At the r2SCAN (unrelaxed) level, B for Si in plane 5 (site 4, with 4 Si as neighbours) at a contact of amorphous Ti0.50Si0.50 on Si, sample 1 shows a bulk-to-site segregation energy of -0.51 eV and a ΔΦ_Bn of 0.904 eV.
According to PET-MAD (a learned potential, unrelaxed), an amorphous Ti0.50(Si,Ge)0.50 contact to Si0.5Ge0.5 with Ge replaced by S in the film (site 1 of wide sample 3, neighbors: 5 Ti, 1 Ge) has a bulk-to-site segregation energy of -2.73 eV.